HSE06 gives interstitial O near the interface of amorphous Al2O3 on amorphous InGaZnO4 (0.8 Å into the amorphous InGaZnO4 from interface 1, bonded to 1 O at charge +2, bonded to 1 Al + 1 Ga + 1 Zn at charge -2) (remark: one site in one model; this method missed its lab check) an isotropic O-17 hyperfine coupling of the atom with the most spin (charge state +2) of -40.9 MHz. HSE06 gives a Ga vacancy with added H near the interface of amorphous SiO2 on amorphous InGaZnO4 (model 2) (2.4 Å into the a-InGaZnO4 from interface 1) (remark: one site in one model; the defect moves or rebonds away from this site; this method missed its lab check) an isotropic O-17 hyperfine coupling of the atom with the most spin (charge state +1) of -50.5 MHz.